compound, symmetry, case, method, isotropic part of the nitrogen-14 hyperfine tensor [MHz], nitrogen-14 anisotropic hyperfine parameter (A∥ − a)/2 [MHz], ¹⁴N nuclear quadrupole coupling constant [MHz], spin density integrated over the atom's Voronoi cell [electrons]
wurtzite AlN, P63mc, "B on Al's site next to Mg on Al's site, charge +1, spin 1, about Cs symmetry, nucleus: N with 3 Al at 1.89 to 1.92 Å, with the most spin", DD-PBE0 on HSE06 geometries, 12.4, 18.5, 5.71, 0.816